Calculated properties

Compound & Symmetry & System & Theory & Remark & Result \\
\hline
Cd₂Na₂RbCsO₄ & #5 & - & SevenNet-0 (machine-learned potential) & doubtful: the cell is unstable against strain in DFT & K0 42 GPa \\
Co7Ni2 & P-31m & - & mBEEF & - & mean density of states in a window of roughly ±0.4 eV centred on EF 0.890 states/eV per atom; spin polarization near the Fermi level -67.78 %; maximum atom-resolved spin moment 1.946 μ_B \\
(110)-oriented Pt₂BaSb₂ surface & #12 & 9.5 Å slab & vdW-DF2 & - & mean density of states in a window of roughly ±0.2 eV centred on EF 0.542 states/eV per atom \\
W₂N₃ & #8 & tin dopant on a tungsten site (Sn_W) (site 1 of 3), site fraction 1/12 & r2SCAN+rVV10 & - & mean density of states in a window of roughly ±0.4 eV centred on EF 0.190 states/eV per atom \\